Computed values

BN (boron nitride) (F-43m, #216), interstitial gold atom (Au_i) by HSE06 (remark: the guest may have taken a host atom's site) -> r_min(Au–N), charge state q = +2 1.92 Å, r_min(Au–N), charge state q = +1 1.94 Å, r_min(Au–N), charge state q = -1 1.93 Å